## ordered IrGe0.5Si0.5 (P21/c)
r2SCAN results
remark: metallic, and in good metals electrons carry most of the heat
bulk over shear modulus: 2.47
longitudinal sound speed: 4.86 km/s
transverse sound speed: 2.49 km/s
mean sound speed: 2.79 km/s
Debye temperature: 338 K
minimum lattice thermal conductivity: 0.91 W/(m K)

## PdCu3Au7 (P3m1)
r2SCAN results
mean Bader basin volume (Pd): 15.3 Å³
mean Bader basin volume (Cu): 12.3 Å³
mean Bader basin volume (Au): 18.7 Å³

## MnIr6Ga5 (Cmmm)
r2SCAN results
nearest neighbours (Ir–Ga): 2.59 Å
nearest neighbours (Mn–Ir): 2.65 Å

## Ba5Pd2Bi (I4/mcm)
r2SCAN results
electrons per atom (filled shells, Bi 6p): 4.9
band centre from the Fermi level (filled shells, Bi 6p): -2.12 eV

## In6IrCl10 (P-1)
r2SCAN+rVV10 results
plasma frequency: 1.05 eV
rms Fermi velocity: 2.88 ×10⁵ m/s
resistivity times mean free path: 128 ×10⁻¹⁶ Ω m²
lowest plasma frequency: 0.07 eV
highest plasma frequency: 1.81 eV
resistivity times mean free path along best axis: 43.2 ×10⁻¹⁶ Ω m²

## C8H16Cl2CuHg2N8 (P-1)
r2SCAN+rVV10 results
electrons per atom (filled shells, N 2p): 3.8
band centre from the valence band top (filled shells, N 2p): -5.14 eV
electrons per atom (filled shells, H 1s): 0.6
band centre from the valence band top (filled shells, H 1s): -6.47 eV
electrons per atom (filled shells, Cl 3p): 5.7
band centre from the valence band top (filled shells, Cl 3p): -2.15 eV

## Ra3Bi2MgO9 (P-3m1)
r2SCAN results
mean Bader basin volume (Ra): 25.1 Å³
mean Bader basin volume (Bi): 12.3 Å³
mean Bader basin volume (Mg): 4.9 Å³
mean Bader basin volume (O): 14.0 Å³

## ordered YPt2Ga0.5Al0.5 (P-3m1)
r2SCAN results
bulk modulus: 139 GPa